Nb2S9 (niobium sulfide) (space group P-1), Te_S center (site 5 of 9), Te doping level: 5.56% | PBEsol+DMFT | largest lasting moment of a d shell in the paramagnet 0.043 μB | largest instantaneous moment of a d shell 1.643 μB
In7AlSb8 (space group Amm2), neutral Al interstitial, 32-atom cell, from the pure elements | PBEsol (remark: doubtful) | defect formation energy 1.67 eV
Fr2NiCl6 (francium nickel chloride) (space group Fm-3m), (1 1 0) surface plane, 14.5 Å thick layer | PET-MAD-S 1.6 (machine-learned potential) | surface energy 0.18 J/m²
HfAs (space group Cmcm), (001) surface, 17.5 Å film | BEEF-vdW | work function 3.50 eV
NaAuC2 (sodium gold carbide) (space group P4/mmm), (1 1 0) surface plane, 13.1 Å thick layer | PBEsol+D3 (remark: doubtful: it includes the strain energy of another functional's geometry) | surface energy 0.43 J/m²
intermetallic YRh3Cu2 (space group P6/mmm), La_Y center, 1 out of 6 | HSE06 | density of states within about 0.4 eV of the Fermi level 0.678 states/eV per atom
HfZrV2S8 (hafnium zirconium vanadium sulfide) (space group C2/m), nanosheet, 2 ML | r²SCAN+D3(BJ) | electron affinity 6.12 eV
(10-10) intermetallic Mg2Ag3In surface (space group P-3m1), 4.1 Å thick layer | HSE06 (remark: doubtful: it includes the strain energy of another functional's geometry) | surface energy 0.90 J/m²
Ca4Ag3Ge (calcium silver germanide) (space group R-3m), B_i^{×} center, 32-atom supercell, elemental reference states | PBEsol | defect formation energy 1.90 eV
Mo3VTe8 (molybdenum vanadium telluride) (space group Pmm2) | r²SCAN+rVV10 | lattice constant a 3.549 Å | lattice constant b 14.05 Å | lattice constant c 6.180 Å
Ni2ZrSnO6 (space group R3), neutral Zr interstitial, 40-atom cell | r²SCAN+rVV10 (remark: not the ground state) | net spin moment of the cell 14 μB | largest spin moment on one atom 1.603 μB
(1 0 0) Ga2InAs2Sb surface (space group I-4m2), 10.5 Å thick layer | r2SCAN | electron affinity 4.11 eV